- cadmium hexacyanoosmate(II) (P$\bar{3}$1m): r2SCAN with spin–orbit coupling valence split off energy 0.39 eV, valence spin splitting 0.00 meV, valence spin splitting coefficient α 0.00 eV Å, conduction spin splitting 0.00 meV, conduction spin splitting coefficient α 0.00 eV Å
- ZnLiCsS$_{2}$ (I$\bar{4}$m2): r2SCAN with spin–orbit coupling valence split off energy 0.10 eV, valence spin splitting 0.00 meV, conduction spin splitting 0.00 meV
- InMg$_{2}$AgTe$_{4}$ (I$\bar{4}$2m): r2SCAN with spin–orbit coupling valence split off energy 0.65 eV, valence spin splitting 0.00 meV, conduction spin splitting 0.00 meV, conduction spin splitting coefficient α 0.07 eV Å
- BaSrCdAs2 (Cmc21): r2SCAN with spin–orbit coupling valence split off energy 0.23 eV, valence spin splitting 0.00 meV, valence spin splitting coefficient α 0.15 eV Å, conduction spin splitting 0.00 meV